Relaxed structures from a DFT study of one Cd atom on free-standing monolayer 1T-PtS2 with two S vacancies, one in each face and as close as they can be

They can include metastable forms and reference structures, such as a clean host or a free molecule. Learned potentials proposed many of the starting structures, and made any amorphous part.

A slab (CdPt16S30), relaxed in r2SCAN+rVV10:
47
Lattice="14.0943 0 0 -7.0471 12.206 0 0 0 16" pbc="T T F"
S 4.529 2.617 6.424
S 11.436 2.519 6.516
S 7.95 2.55 6.51
S -0.882 5.575 6.484
S 2.641 5.587 6.497
S 6.181 5.613 6.51
S 9.694 5.599 6.511
S 7.897 8.647 6.516
S -2.662 8.657 6.484
S 0.887 8.652 6.472
S 4.446 8.707 6.535
S -0.89 11.702 6.497
S 2.714 11.706 6.535
S 0.819 2.441 6.578
S -4.525 11.698 6.578
Pt 6.174 1.535 7.741
Pt 0.871 4.551 7.738
Pt 4.415 4.582 7.741
Pt 11.459 4.56 7.748
Pt -0.883 7.63 7.714
Pt 2.653 7.643 7.729
Pt 9.677 7.647 7.748
Pt -2.673 10.688 7.738
Pt 0.897 10.685 7.729
Pt 2.631 1.521 7.764
Pt 9.699 1.524 7.785
Pt 7.937 4.585 7.758
Pt 6.167 7.641 7.785
Pt 13.174 1.458 7.885
Pt 4.448 10.708 7.853
Pt 7.849 10.683 7.885
S 4.401 0.516 8.984
S 7.923 0.499 9.002
S -0.877 3.583 9.015
S 2.646 3.556 8.984
S 6.173 3.566 8.997
S 9.694 3.567 9.017
S -2.637 6.617 8.976
S 0.875 6.615 8.965
S 4.392 6.616 9.002
S 7.934 6.615 9.017
S 2.606 9.644 8.994
S -4.384 9.659 9.015
S -0.882 9.66 8.965
S 11.438 0.494 9.075
S 6.145 9.662 9.075
Cd 0.914 0.53 9.576

A slab (CdPt16S30), relaxed in r2SCAN+rVV10:
47
Lattice="14.0943 0 0 -7.0471 12.206 0 0 0 16" pbc="T T F"
S 1.327 2.648 6.453
S 11.005 2.609 6.587
Pt -0.879 2.282 6.685
S -0.895 5.659 6.665
S 2.756 5.66 6.809
S 0.912 8.669 6.849
S 4.46 2.514 6.921
S 6.162 5.584 6.913
S 9.586 5.646 6.852
S 7.913 8.629 6.919
S -2.664 8.652 6.855
S 4.457 8.706 6.942
S -4.447 11.627 6.885
S -0.877 11.696 6.935
S 7.872 2.5 6.958
S 2.701 11.675 6.957
Pt 0.952 4.597 7.875
Pt 11.377 4.588 7.932
Pt 2.614 1.455 8.036
Pt -0.875 7.624 8.043
Pt 4.403 4.554 8.139
Pt 2.666 7.639 8.113
Pt 9.683 7.632 8.141
Pt -2.661 10.654 8.135
Pt 6.143 1.488 8.231
Pt 9.677 1.506 8.173
Pt 7.903 4.57 8.158
Pt 6.18 7.636 8.177
Pt -6.141 10.642 8.164
Pt 0.905 10.663 8.158
Pt 4.435 10.655 8.258
S -0.848 3.353 8.709
Cd -0.285 0.695 8.838
S 2.561 3.527 9.264
S 9.725 3.589 9.335
S 0.854 6.547 9.259
S -2.592 6.556 9.287
S 4.293 0.461 9.413
S 6.148 3.549 9.443
S 4.399 6.597 9.387
S 7.937 6.601 9.415
S -4.32 9.612 9.442
S -0.872 9.604 9.381
S 2.585 9.605 9.428
S 6.219 9.681 9.426
S 11.357 0.428 9.547
S 7.939 0.464 9.466

A slab (CdPt16S30), relaxed in r2SCAN+rVV10:
47
Lattice="14.0943 0 0 -7.0471 12.206 0 0 0 16" pbc="T T F"
S -4.556 11.75 6.535
S 4.405 2.546 6.644
S -0.886 5.584 6.638
S 2.639 5.579 6.621
S 6.185 5.564 6.645
S 0.849 8.641 6.58
S 4.409 8.643 6.558
S 7.945 8.695 6.638
S -0.948 11.72 6.586
S 2.682 11.721 6.597
S 11.584 2.443 6.728
S 0.858 2.516 6.651
S 7.972 2.53 6.678
S 9.696 5.631 6.695
S -2.698 8.654 6.66
Pt 7.397 10.892 7.252
Pt 2.634 7.64 7.827
Pt 6.176 7.627 7.833
Pt 0.859 10.691 7.81
Pt 2.578 1.533 7.851
Pt 6.154 1.525 7.885
Pt 9.769 1.496 7.921
Pt -2.612 4.544 7.903
Pt 0.873 4.561 7.872
Pt 4.397 4.567 7.887
Pt 7.948 4.568 7.918
Pt -0.901 7.634 7.864
Pt -2.703 10.691 7.863
Pt 4.405 10.653 7.864
Pt -0.688 1.383 7.958
Pt -4.428 7.68 7.963
S 6.225 9.759 8.887
S 2.607 9.679 9.036
S 11.58 0.424 9.12
S 4.349 0.505 9.121
S 7.937 0.495 9.094
S 2.623 3.543 9.128
S 6.169 3.552 9.145
S -2.634 6.587 9.138
S 0.875 6.636 9.107
S 4.398 6.632 9.084
S -0.902 9.701 9.064
S 9.726 3.539 9.166
S -0.848 3.593 9.184
S 7.894 6.628 9.151
S -4.129 9.613 9.431
Cd -5.607 11.781 9.465

A slab (CdPt16S30), relaxed in r2SCAN+rVV10:
47
Lattice="14.0943 0 0 -7.0471 12.206 0 0 0 16" pbc="T T F"
Cd -4.489 9.532 5.688
S -2.656 8.649 7.691
S 0.887 8.642 7.75
S -4.499 11.748 7.695
S 0.854 2.459 7.752
S 7.947 2.55 7.829
S 11.518 2.468 7.842
S 4.415 2.558 7.81
S -0.884 5.572 7.75
S 2.642 5.578 7.789
S 6.163 5.608 7.841
S 9.683 5.59 7.797
S 4.437 8.689 7.813
S 7.854 8.745 7.802
S -0.881 11.717 7.753
S 2.711 11.707 7.801
Pt -2.697 10.703 8.929
Pt -0.795 1.379 9.03
Pt 2.586 1.507 8.965
Pt 6.152 1.523 9.046
Pt 0.863 4.526 8.986
Pt 11.468 4.545 9.022
Pt -0.885 7.622 8.988
Pt 2.648 7.636 9.009
Pt 9.658 7.678 8.981
Pt 0.892 10.686 8.994
Pt -6.259 10.852 8.989
Pt 9.742 1.514 9.074
Pt 4.386 4.563 9.062
Pt 7.933 4.584 9.073
Pt 6.166 7.668 9.088
Pt 4.448 10.705 9.103
S 4.335 0.482 10.23
S -0.855 3.477 10.221
S -2.669 6.631 10.215
S -4.467 9.749 10.171
S -0.925 9.674 10.201
S 2.621 9.657 10.246
S 7.937 0.5 10.27
S 11.545 0.484 10.309
S 2.593 3.526 10.275
S 6.163 3.554 10.312
S 9.713 3.558 10.309
S 0.893 6.578 10.252
S 4.36 6.601 10.308
S 7.953 6.65 10.293
S 6.209 9.77 10.293

A slab (CdPt16S30), relaxed in r2SCAN+rVV10:
47
Lattice="14.0943 0 0 -7.0471 12.206 0 0 0 16" pbc="T T F"
Cd -5.862 10.455 6.383
S 7.83 8.093 6.517
S -3.989 11.987 6.459
S -2.67 8.635 6.816
S 0.877 8.647 6.935
S -0.805 11.712 6.926
S 0.78 2.415 6.971
S 7.97 2.524 7.037
S 4.454 2.603 6.968
S 6.097 5.508 7.01
S 9.693 5.526 6.99
S -0.922 5.557 6.951
S 2.623 5.554 6.992
S 4.397 8.716 6.968
S 11.494 2.479 7.133
S 2.71 11.714 7.069
Pt -2.667 10.713 8.01
Pt 2.571 1.453 8.081
Pt -0.92 7.631 8.138
Pt 6.158 7.634 8.141
Pt 9.618 7.653 8.057
Pt 6.151 1.513 8.225
Pt 0.829 4.506 8.187
Pt 2.628 7.629 8.193
Pt 0.888 10.674 8.22
Pt 9.727 1.506 8.346
Pt 4.36 4.55 8.291
Pt 7.912 4.559 8.254
Pt 11.433 4.573 8.267
Pt 4.448 10.692 8.343
Pt 13.252 1.399 8.364
Pt -6.421 11.386 8.779
S -4.544 9.843 9.208
S 4.329 0.463 9.347
S 2.541 3.412 9.443
S 0.833 6.598 9.411
S -2.72 6.711 9.398
S 7.916 6.653 9.397
S -0.986 9.669 9.37
S 6.271 9.732 9.372
S 7.903 0.484 9.501
S -0.876 3.514 9.472
S 6.144 3.534 9.511
S 9.676 3.579 9.547
S 4.403 6.665 9.476
S 2.61 9.615 9.474
S 11.502 0.46 9.617

A slab (CdPt16S30), relaxed in r2SCAN+rVV10:
47
Lattice="14.0943 0 0 -7.0471 12.206 0 0 0 16" pbc="T T F"
Cd -3.276 10.891 6.142
S -5.338 12.082 6.598
S 0.713 2.559 7.074
S 4.383 2.498 7.169
S -0.913 5.554 7.203
S 2.619 5.554 7.214
S 6.154 5.565 7.248
S 0.912 8.595 7.214
S 4.432 8.662 7.228
S 7.858 8.712 7.227
S 2.714 11.696 7.218
S 7.908 2.509 7.274
S 11.438 2.485 7.266
S 9.657 5.575 7.271
S -2.628 8.603 7.263
S -0.886 11.623 7.265
Pt 2.447 1.489 8.182
Pt 7.615 10.867 8.245
Pt 13.245 1.386 8.405
Pt 0.844 4.512 8.43
Pt 0.94 10.629 8.449
Pt 6.085 1.476 8.47
Pt 9.707 1.489 8.517
Pt 4.367 4.511 8.455
Pt 7.902 4.548 8.517
Pt 11.438 4.537 8.485
Pt -0.84 7.581 8.47
Pt 2.669 7.596 8.462
Pt 6.163 7.636 8.49
Pt 9.623 7.671 8.463
Pt 4.462 10.686 8.512
Pt -2.598 10.574 8.71
S -4.56 9.828 9.53
S 4.168 0.484 9.578
S 2.583 3.385 9.619
S 7.9 0.462 9.71
S 11.542 0.464 9.716
S -0.875 3.455 9.654
S 6.114 3.491 9.716
S -2.666 6.61 9.702
S 0.892 6.561 9.715
S 4.408 6.557 9.705
S 7.923 6.624 9.729
S 2.658 9.629 9.695
S 6.205 9.727 9.712
S 9.678 3.532 9.76
S -0.613 9.505 9.858
